Simulation summary

low-density amorphous InGaZnO4 (4.75 g/cm³), In atom (bonded to 5 O; 3.00 Å from the defect) at interstitial H (charge -1; as H on metal; nearest metals Ga at 1.5 Å, In at 3.0 Å, Ga at 3.2 Å, Ga at 3.4 Å and Ga at 3.5 Å) by LAK on r²SCAN geometries (remark: such values missed their lab check, which had only other elements; a learned potential made the glass; usually not the lowest form at this charge) → nuclear quadrupole interaction constant C_Q(¹¹⁵In) 225 MHz